DFT results

Formula	Space group	System	Functional	Remark	Result
NaAg7Rh8S16	Cm	-	r2SCANh	-	calculated band gap including spin-orbit coupling 1.46 eV; calculated density 5.69 g cm⁻³; signed distance to the hull of all other phases (positive above) 19 meV atom⁻¹
trivanadium pentoxide	P2/c, monoclinic	(001) facet	r2SCAN+U	-	anion-site hydrogen adsorption energy ΔE_ads -0.66 eV
AlPdTi	P63/mmc, hexagonal	-	r2SCAN+rVV10	-	largest site-resolved magnetic moment 0.40 Bohr magnetons; magnetization 0.00 T; absolute spin polarisation at the Fermi level 0.00 %; E(lowest non-FM order) − E(FM) -10 meV per magnetic atom
BN2Sm	R-3c, rhombohedral	neutral N vacancy (V_N), N-rich limit	r2SCAN meta-GGA	-	formation energy 4.72 eV
Cd3O8Ta2	C2/c, monoclinic	-	r2SCAN meta-GGA	-	calculated density 7.64 g cm⁻³; signed distance to the hull of all other phases (positive above) 42 meV atom⁻¹; cohesion energy 5.49 eV per atom
Dy3SiS2	Immm	(001) surface	r2SCAN meta-GGA	-	work function φ 2.39 eV
Fe14GaGe	P4/mmm, tetragonal	-	r2SCAN meta-GGA	-	lowest energy change on exchanging the positions of two dissimilar atoms 0.01 eV
O12W2Y5	C2/m, monoclinic	-	r2SCAN+U+rVV10	the magnetic order is undecided	largest site-resolved magnetic moment 0.18 Bohr magnetons; magnetization 0.05 T; E(lowest non-FM order) − E(FM) 0.0 meV per magnetic atom
delta-Ni3Ta	-	-	r2SCAN meta-GGA	-	calculated band gap 0.00 eV
Bi4Se3Te3	R3m, rhombohedral	interstitial Mg atom (Mg_i)	the study of a defect (r2SCAN+rVV10, against HSE06's band edges)	-	ΔE_f of the defect at midgap under optimal growth conditions for its formation 0.41 eV; interstitial formation energy at mid-gap (elemental reference) -1.81 eV
CFN2Tb	Cmcm, orthorhombic	-	the study of doping limits (r2SCAN, against HSE06's band edges)	-	n-type Fermi-level pinning position below the conduction band edge 0.24 eV; E_F − E_V at the p-type doping limit 1.81 eV
Cd2CuGaTe4	I-42m, tetragonal	-	r2SCAN+rVV10	-	elastic shear modulus 19 GPa; modulus of elasticity 50 GPa
Mg2InSbN4	Pmn21	-	a calculation of effective masses (r2SCAN on HSE06's structure, without spin-orbit coupling)	-	energy separation to the next band at the valence band maximum 0.06 eV
NiRu5	Amm2, orthorhombic	interstitial He atom (He_i)	r2SCAN meta-GGA	-	change in the cell's net magnetic moment due to a single helium interstitial 0.00 Bohr magnetons
RbSe2Y	R-3m, rhombohedral	-	r2SCAN+rVV10	-	formation enthalpy -2.04 eV per atom
HgMg2S4Zn	I-42m, tetragonal	-	r2SCAN meta-GGA	-	formation enthalpy -1.11 eV per atom